Calculated properties

We ran r2SCAN meta-GGA on Y(SeO3)Cl (Pnma) and found that its average Bader volume per Y atom is 12.7 Å³, its average Bader volume per Se atom is 16.5 Å³, its average Bader volume per Cl atom is 33.8 Å³ and its average Bader volume per O atom is 16.1 Å³.
We ran r2SCAN+U on SrCeInCl6 (P-31c, No. 163) and found that its volume per atom is 35 Å^3/atom.
When the 121Sb Mössbauer resonance in Bi7Sb5 (Cm, No. 8) is calculated with r2SCAN+rVV10, the ⟨δ⟩ relative to InSb is -2.07 mm/s.
When ZrGeTeSe3 (Cmc21, No. 36) is calculated with r2SCAN+rVV10, the in-plane me* is 0.43 m₀, the conduction-band density-of-states effective mass is 0.89 m₀, the CB effective density of states at room temperature is 2.1e+19 cm^-3, the energy of the next conduction band above the lowest one is 0.00 eV, the mh* is 0.51 m₀ and the effective hole mass in the layer plane is 0.48 m₀.
When K2TcI2Br4 (C2/m, No. 12) is calculated with r2SCAN+rVV10 shifted to the HSE06 gap, the n∞ is 2.19, the optical dielectric constant is 4.77, the 589 nm refractive index is 2.52, the long-wavelength Δn is 0.169, the double refraction for 589 nm light is 0.354 and the direct absorption edge (α = 1 μm⁻¹) is 2.41 eV.
When RbAg2SbSe4 (I-42m, No. 121) is calculated with HSE06 hybrid DFT, the calculated minimum vertical gap between the valence and conduction bands is 1.33 eV, the calculated band gap with SOC is 0.73 eV and the calculated minimum direct band gap with spin-orbit coupling is 1.34 eV.
When LaMg2Au2Ge2 (R-3m) is calculated with r2SCAN meta-GGA, the imaginary part of the dielectric constant due to interband transitions at 0.5 eV is 11, the imaginary part of the dielectric constant due to interband transitions at 0.75 eV is 11, the imaginary part of the dielectric constant due to interband transitions at 1 eV is 13, the imaginary part of the dielectric constant due to interband transitions at 1.25 eV is 16, the imaginary part of the dielectric constant due to interband transitions at 1.5 eV is 20 and the imaginary part of the dielectric constant due to interband transitions at 2 eV is 18.
When YMg14Si (Amm2) is calculated with r2SCAN meta-GGA, the EFG tensor eigenvalue Vzz for Y is 2.49 ×10²¹ V/m², the Y-site field-gradient asymmetry parameter is 0.74, the EFG tensor eigenvalue Vzz for Si is -4.31 ×10²¹ V/m² and the Si-site field-gradient asymmetry parameter is 0.50.